1. RuAl (Pm-3m), randomly placed S atoms on Al sites, defect-to-lattice-site ratio 11.8:100, corresponding to 24% of the aluminum positions: LDA on PBEsol geometries DOS at EF 0.35 states/(eV atom)
2. RhAl (Pm-3m), free-standing 1.04 nm thick (100) film, 7-layer slab, Al-terminated on both sides: r2SCAN meta-GGA (remark: the relaxation wasn't fully converged; magnetic here, unlike the bulk, perhaps spuriously; functionals differ widely on its moments) DOS at EF 0.481 states/(eV atom)
3. TiSi2 (Fddd), randomly placed Ti atoms on Si sites, defect-to-lattice-site ratio 6.2:100, corresponding to 9% of the silicon positions: LDA on PBEsol geometries DOS at EF 0.53 states/(eV atom)
4. Al3Sc (Pm-3m), free-standing 1.89 nm thick (111) film, 8-layer slab: RPBE on rescaled r²SCAN geometries DOS at EF 0.396 states/(eV atom)